## Be8GeSi2As2Se7 (Pmm2)
HSE06 results
computed bandgap: 1.66 eV

## PbZnO2 (Pbca)
HSE06 results
computed bandgap: 3.13 eV

## HgBe4I10 (P1)
r²SCAN results
computed bandgap: 2.96 eV

## TlBiO2 (P2/c)
rev-vdW-DF2 results
computed bandgap: 1.16 eV

## Ru2HfSi (Fm-3m)
HSE06 results
computed bandgap: 0.84 eV

## CdBeTeSe (R3m)
HSE06 results
computed bandgap: 2.22 eV

## Cs2SnGe (I-4c2)
HSE06 results
computed bandgap: 1.32 eV

## Cr3CN2 (P4/mmm)
r²SCAN results
computed bandgap: 0.00 eV

## CaTiO3 (Pca21)
DD-r2SCANH results
computed bandgap: 4.68 eV
measured: CaTiO3 (perovskite, Pnma): band gap = 3.49 eV (commercial sample)

## HfGeBr4Cl2 (P1)
HSE06 results
computed bandgap: 4.04 eV

## Hg2WO4 (Pc)
HSE06 results
computed bandgap: 2.92 eV

## Mo2Ir3B5 (Imm2)
r²SCAN results
computed bandgap: 0.00 eV